crystal, case, functional, remark, avg. NN bond length at the V atom [Å], off-site displacement of the vanadium atom [Å], mean NN distance d_NN of the replaced atom (undoped host) [Å]
2H-WS2 (P63/mmc) with 12.5% of the W atoms replaced by V (2.3×10²¹ cm⁻³), "bulk layered crystal, periodic array of neutral dopants, at the undoped r2SCAN+rVV10 lattice, site symmetry -6m2", r2SCAN+rVV10, not checked against measurements, 2.356, 0.00, 2.409